Computed values

| Compound | Space group | System | Theory | Remark | Result |
|---|---|---|---|---|---|
| first transition state in the aqueous cleavage of the Si-O bond of SiF3-OZr(OH)3 (a cluster model of a silicate of Zr) by HF with H3O⁺ | - | 3 further explicit waters, etchant at 1 mol/L, its parts already together, associative path; at this point: Si-F forms and H transfer | B3LYP-D4/C-PCM | - | length of the Si–O bond to the leaving group 1.589 Å; imaginary frequency (absolute value) 143 cm⁻¹; length of the forming Si–F bond 2.354 Å; forming bond–leaving group bond angle 83 degrees |
| reaction Si2Cl6* → 2 SiCl3* on Si-terminated C54-TiSi2(111) precovered with 8.8 Si per nm² | - | supercell area of 1.36 nm² | rev-vdW-DF2 | not checked against measurements | energy of reaction with all species adsorbed separately -1.06 eV |
| OOH adsorbed on Ru(0001) precovered with 5.9 C2H5 per nm² | - | 1.02 nm² cell | rev-vdW-DF2 | this method missed its lab check on clean surfaces; an adsorbed state may be short-lived; a bond is so stretched that an adsorbate may be little more than its pieces; includes a transfer of charge that depends on the cell, and is probably overstated | ΔΔE_ads vs. clean surface (positive = weaker binding) 0.72 eV |
| diamond cubic silicon | Fd3̄m, No. 227 | In_Si–Crᵢ pair, charge 0, spin 5/2, about C3v symmetry, nucleus: Si with 3 Si at 2.33 to 2.37 Å, 1 In at 2.60 Å and 1 Cr at 2.81 Å, 2.81 Å from the atom with the most spin, mean of 3 alike | DFT-HSE06 | the isotropic part lacks core polarization | isotropic part of the ²⁹Si hyperfine tensor -0.56 MHz; anisotropic part b of the silicon-29 hyperfine interaction (where A∥ = a + 2b) -1.36 MHz |
| B1 magnesium oxide | - | Sb_Mg center, BTE-RTA, T = 300 K, q = -1, n_def = 1e20 cm⁻³, carrier-phonon scattering not included | PBEsol (partly with r2SCAN force constants) + T-matrix and Boltzmann transport | the same calculation in r2SCAN missed its lab check on dopants that give free carriers; the defect's scattering is probably a little low; may not be converged in the phonon mesh | vibrational frequency below which modes carry 50% of the phonon heat flux 7.7 THz; mean free path below which phonons carry 50% of the heat 10 nm |
| amorphous In-Ga-Zn-O (In:Ga:Zn = 3:1:1) | - | In atom (bonded to 5 O; 3.32 Å from the defect) at an O vacancy with one H 2.7 Å away (charge -1; as H on metal; the missing O was bonded to 2 In and 1 Ga; the metals nearest to the vacant site are In at 1.5 Å, Ga at 1.7 Å, In at 2.9 Å, Zn at 3.2 Å and In at 3.3 Å) | LAK on r2SCAN geometries | such values missed their lab check, which had only other elements; a learned potential made the glass; metals trap two of the electrons, and in HSE06 such forms are almost never as stable as charge +1; includes a lasting rearrangement of the glass | ¹¹⁵In C_Q 153 MHz |
| rhombohedral LaAlO3 | R-3c | N on O's site, net spin 1 μB at charge +2 and 2 μB at charge +1, in a metastable form at charge +1 | HSE06 + one-dimensional multiphonon theory | one charge is never the lowest (negative U); a lower electronic state was found; from an extrapolated curve; near or past the s-wave limit, so it only shows fast capture; such values missed their lab check badly, and real capture can be far faster | direct multiphonon-emission cross section for conduction-band electron capture at 300 K, q = +2 8.3e-14 cm²; direct multiphonon-emission cross section for conduction-band electron capture at 150 K, q = +2 7.2e-14 cm²; direct multiphonon-emission cross section for conduction-band electron capture at 450 K, q = +2 8.2e-14 cm²; Cn (300 K, direct multiphonon capture, defect charge q = +2 before capture) 1.3e-06 cm³/s; thermal activation energy of σn near 300 K, electron capture at q = +2 0.00 eV |
| the reaction SiH3Cl* → SiH2Cl* + H* on Co/Si-terminated CoSi(100) precovered with 3.4 CO per nm² | - | 1.17 nm² cell | r2SCAN+rVV10//rev-vdW-DF2 | the same calculation in rev-vdW-DF2 missed its lab check on clean surfaces' barriers; the slab's lower magnetic state isn't used | reverse activation energy relative to the separately adsorbed products 0.59 eV; ETS − E(gas-phase reactant) -1.53 eV |